Simulation summary

At the DFT-HSE06 level, an In atom occupying a Cd lattice site in orthorhombic Bi2CdCa2 (#36) (1 in every 6 substituted) (remark: doubtful: it includes the strain energy of another functional's geometry) shows a substitution energy E_sub of 0.7 eV.
At the SCAN level, Bi substituting for V in VS2 (P63mc) (1 in 8) (remark: doubtful: it includes the strain energy of another functional's geometry) shows a substitution energy E_sub of 3.9 eV.